First-principles data

1. amorphous In-Ga-O with In:Ga = 2:1, In atom (neighbours O at 2.05, 2.08, 2.16, 2.27 and 2.29 Å; nearest metal Ga at 3.00 Å), quenched sample no. 8, free of defects: HSE06 ΔSCF on r²SCAN geometries (remark: not checked against measurements; a learned potential made the glass) E_B(In 3d) − ⟨E_B(In 3d, defect-free film)⟩ 0.35 eV
2. amorphous In-Ga-Zn-O (In:Ga:Zn = 4:1:1), In atom (with a share of the trapped electrons; neighbours O at 2.11, 2.18 and 2.20 Å; nearest metal In at 2.77 Å; 2.84 Å from the defect) at interstitial H (charge -1; as a hydroxyl; nearest metals Ga at 2.5 Å, Ga at 2.5 Å, In at 2.6 Å, In at 2.7 Å and In at 2.8 Å): LAK ΔSCF on r²SCAN geometries (remark: not checked against measurements; a learned potential made the glass; the structure isn't a minimum in HSE06; metals trap two of the electrons, and in HSE06 such forms are almost never as stable as charge +1; without the cell's charged background, about 0.2 eV higher per unit of positive charge) E_B(In 3d) − ⟨E_B(In 3d, defect-free film)⟩ 0.16 eV